With r2SCAN+rVV10, we obtain for TaNiCu4 [F-43m] (on the lattice of TaPtCu4) a DOS near EF (about ±0.2 eV) of 0.615 states/eV per atom.
With DFT (PBEsol), we obtain for HgMgSe2 [Cm] (at 4 GPa) a volume of 25.5 Å3/atom.
With HSE06+D3, we obtain for trigonal Se (+1.5% uniaxial strain along [1-100], other dimensions held) a calculated energy band gap of 2.15 eV. As measured, unstrained Se (P3121) has a band gap of 1.8 eV (0 K).
With AM05, we obtain for K2CdSnBr6 [R3] a hole conductivity effective mass (directional harmonic mean) of 0.882 m_0.
With DD-r2SCANH, we obtain for Zn4InGaO7 [P63/mmc] (+1.2% biaxial strain in the (0001) plane) a calculated energy band gap of 3.70 eV. Experiment gives Zn4InGaO7 (amorphous) an optical gap of 2.85 eV (298 K, nominal target composition, film Zn content differs, Tauc plot).
With DFT (PBEsol), we obtain for Na2SeI4 [I4/mmm] a formation energy per atom of -0.82 eV/atom.
With DFT (PBEsol), we obtain for K2Na2OSe [P4mm] (remark: without LO-TO splitting) a top zone-centre optical mode of 252 cm^-1.
Calculations on BaSb2O6 [P4/mmm] (-1% biaxial strain in the (001) plane) with DFT (r2SCAN) (remark: without LO-TO splitting) yield a top zone-centre optical mode of 926 cm^-1.
With SevenNet-0+D3(BJ) (machine-learned potential), we obtain for ScTaO4 [P21/c] a G_VRH of 86.61 GPa, a Young's modulus E in the Hill approximation of 226.6 GPa, a polycrystalline Poisson's ratio ν (Hill average) of 0.308, a polycrystalline longitudinal sound velocity of 6.835 km/s, a polycrystalline transverse sound velocity of 3.600 km/s and a Debye temperature (elastic) of 523.4 K.
With SevenNet-0 (machine-learned potential), we obtain for Na3PO4 [I-42m] a volume of 14.0 Å3/atom.
Calculations on ZrMo2O8 [C2/c] with B1WC yield a calculated energy band gap of 4.28 eV.
Calculations on InCu2Bi [Pm] (at 8 GPa) with hybrid DFT (HSE06) yield a volume of 17.9 Å3/atom.
Calculations on Li2GaRhO4 [P2/m] with hybrid DFT (HSE06) yield a volume of 9.1 Å3/atom.
Calculations on HfSe2 [R-3m] with r2SCAN+D3(BJ) yield a lowest zone-center optical phonon frequency (negative if imaginary) of 104.7 cm^-1.
Calculations on Mg2Ta2IBr7 [Cm] with HSE06+D3(BJ) yield a volume of 25.2 Å3/atom.
Calculations on KLuIn2Br6 [R3] with PET-OMat-S (machine-learned potential) yield a lowest zone-center optical phonon frequency (negative if imaginary) of 34.30 cm^-1.